First-principles data

r2SCAN+rVV10 predicts that MgB4O5(OH)4·7H2O (P-1) has an energy above the hull (EAH) of 2 meV per atom, a cohesive energy per atom of 4.53 eV atom⁻¹ and a ρ_calc of 1.78 g cm⁻³. When it is measured, the density is 1.705 g/cm³ (hungchaoite, X-ray density).